Bi6TiV2O16 in C2
functional: r2SCAN meta-GGA
frequency of the strongest IR mode: 298 cm-1
IR intensity of the most intense mode: 2789 km/mol
total IR intensity: 32473 km/mol
maximum polar LO phonon wavenumber: 939 cm-1

Mg2In2Se5 in P-3m1
functional: r2SCAN+rVV10 and r2SCAN
frequency of the strongest IR mode: 212 cm-1
IR intensity of the most intense mode: 1180 km/mol
total IR intensity: 2476 km/mol
maximum polar LO phonon wavenumber: 292 cm-1

SrLa3Mn3CrO12 in R3
functional: r2SCAN+U and HSE06
frequency of the strongest IR mode: 385 cm-1
IR intensity of the most intense mode: 5507 km/mol
total IR intensity: 26825 km/mol
maximum polar LO phonon wavenumber: 727 cm-1

Cs2Cd(SeO3)2 in R-3m
functional: r2SCAN meta-GGA
frequency of the strongest IR mode: 708 cm-1
IR intensity of the most intense mode: 3008 km/mol
total IR intensity: 4559 km/mol
maximum polar LO phonon wavenumber: 801 cm-1

Sr2HfO4 in P42/ncm
functional: r2SCAN meta-GGA
frequency of the strongest IR mode: 206 cm-1
IR intensity of the most intense mode: 1803 km/mol
total IR intensity: 6366 km/mol
maximum polar LO phonon wavenumber: 694 cm-1

CuAlTeS in I2_12_12_1
functional: r2SCAN meta-GGA
frequency of the strongest IR mode: 369 cm-1
IR intensity of the most intense mode: 338 km/mol
total IR intensity: 1203 km/mol
maximum polar LO phonon wavenumber: 420 cm-1

novgorodovaite (Ca2(C2O4)Cl2·2H2O)
functional: r2SCAN meta-GGA
frequency of the strongest IR mode: 3480 cm-1
IR intensity of the most intense mode: 2762 km/mol
total IR intensity: 10900 km/mol
maximum polar LO phonon wavenumber: 3517 cm-1

Ba4Ga2O7 in P2_1/c
functional: r2SCAN meta-GGA
frequency of the strongest IR mode: 261 cm-1
IR intensity of the most intense mode: 1026 km/mol
total IR intensity: 8084 km/mol
maximum polar LO phonon wavenumber: 697 cm-1